Simulation summary

Crystal	Symmetry	Case	Theory	Remark	Result
trigonal Na₉TaV₂Te₁₂	#156	-	r2SCAN meta-GGA	doubtful: the cell and its end members may not have kept one structure	mixing energy relative to Na₃VTe₄ and Na₃TaTe₄ in the I4̄3m structure 0.883 meV atom⁻¹
SnGeSeTe	R3m	(11-20) surface, 6.3 Å film	HSE06@PBE	-	theoretical min. direct gap 1.298 eV
rhombohedral Al₃Ga₃PAs₅	#146	-	r2SCANh	-	median optical transition energy E_med 5.133 eV
Pd2CuIn	P4/mmm	-	HSE06 hybrid DFT	-	electronic density of states near the Fermi level (within about 0.4 eV) 0.203 states/eV per atom
trigonal Ga₃Al₃P₅Sb	#156	Zn-on-Al substitution (site 1 of 3), 1 in every 9 substituted	GAM	-	ΔE_sub -0.79 eV
Rh3Ni2CuAl6	C2/m	(001) surface, 18.7 Å film	r2SCAN meta-GGA	-	surface formation energy 1.70 J/m^2
Ti2SiN	P63/mmc	neutral N-on-Si antisite, 32-atom cell, from the pure elements	r2SCAN meta-GGA	-	E_f 0.95 eV
orthorhombic Mg₄La₂IrRh	#38	-	HSE12s	-	electronic density of states near the Fermi level (within about 0.2 eV) 0.562 states/eV per atom
tetragonal Tl₂HgSiSe₄	#121	(100) slab, film 11.9 angstroms in thickness	r2SCAN+rVV10	-	IP 5.59 eV
orthorhombic VNb₂TaO₈	#44	(010) slab, film 3.4 angstroms in thickness	HSE06 hybrid DFT	not the ground state	theoretical electronic band gap 1.43 eV
Sr2Ga3	Cmcm	-	MACE-MPA-0 (machine-learned potential)	-	formation energy -0.47 eV per atom
GeSi7	P2/c	neutral Si vacancy (site 4 of 4), 32-atom cell, Si-rich	PET-MAD-S 1.6 (machine-learned potential)	-	E_f 3.98 eV
monoclinic Cr₂CoIrC	#12	-	SevenNet-l3i5 (machine-learned potential)	-	K_0 240 GPa
rhombohedral Zr₂B	#160	(112̄0) slab, film 9.5 angstroms in thickness	vdW-DF3-opt1	doubtful: it includes the strain energy of another functional's geometry	surface formation energy 2.26 J/m^2
orthorhombic Ga₄NP₂Sb	#25	-	r2SCAN+SOC	-	electronic density of states near the Fermi level (within about 0.4 eV) 0.113 states/eV per atom
orthorhombic Ti₂NbSn	#40	-	N12	-	theoretical electronic band gap 0.00 eV
rock-salt tin arsenide	-	(110) slab, film 12.1 angstroms in thickness	DFT (PBEsol)	-	theoretical electronic band gap 0.00 eV
rhombohedral RbCd₄P₂As	#166	-	r2SCAN meta-GGA	-	formation energy -0.31 eV per atom
tetragonal ZrTaSi	#139	(001) slab, film 14.6 angstroms in thickness	PET-OMat-S (machine-learned potential)	-	surface formation energy 1.50 J/m^2
orthorhombic TiNi₂	#69	-	r2SCAN meta-GGA	-	unit-cell parameter a 4.299 angstrom; lattice parameter b 4.300 angstrom; unit cell dimension c 7.911 angstrom; ρ_calc 7.505 g cm⁻³; average nearest-neighbor distance 2.510 angstrom; mean nearest-neighbour (NN) distance of titanium for a coordination number of 10 2.540 angstrom
rhombohedral KTlO₂	#166	H-on-O substitution, 1 in every 26 substituted	r2SCAN meta-GGA	-	ΔE_sub 3.18 eV
Ta2W2S7Te	P1	V substituting for Ta (4-fold site), 1 in 4	r2SCAN meta-GGA	doubtful: it includes the strain energy of another functional's geometry	ΔE_sub 0.33 eV
B2 cobalt monosilicide	-	vanadium-on-Co substitution, 1 in every 16 substituted	DFT (PBEsol)	-	ΔE_sub 0.23 eV
rhombohedral Mg₂Sc₂Ag₃	#166	(0001) slab, film 14.2 angstroms in thickness	r2SCAN meta-GGA	-	WF 3.71 eV
tetragonal In₅PAs₂Sb₂	#119	(100) slab, film 6.6 angstroms in thickness	DFT (PBEsol)	-	E_vac − E_CBM 4.55 eV
rhombohedral BaLaTe₂	#166	-	HSE06 hybrid DFT	-	electronic density of states near the Fermi level (within about 0.2 eV) 0.428 states/eV per atom; mean Fermi speed 6.016 10⁵ m/s
SnGe6Si	Amm2	-	r2SCAN meta-GGA	-	unit-cell parameter a 4.079 angstrom; lattice parameter b 8.145 angstrom; unit cell dimension c 11.54 angstrom
orthorhombic PtSbSe	#31	(010) slab, film 20.7 angstroms in thickness	r2SCAN meta-GGA	-	electronic density of states near the Fermi level (within about 0.2 eV) 0.469 states/eV per atom
tetragonal LaYN₂	#123	-	rSCAN	-	theoretical electronic band gap 0.00 eV
TaTe2	P-6m2	sheet, 2 layers	rVV10	-	WF 5.09 eV
tetragonal Mo₄Cr	#87	-	DFT (PBEsol)	without LO-TO splitting	highest-frequency Γ mode without LO–TO splitting 275 cm-1
orthorhombic Sn₃Ge₂	#22	-	r2SCAN meta-GGA	-	unit-cell parameter a 6.214 angstrom; lattice parameter b 6.215 angstrom; unit cell dimension c 31.16 angstrom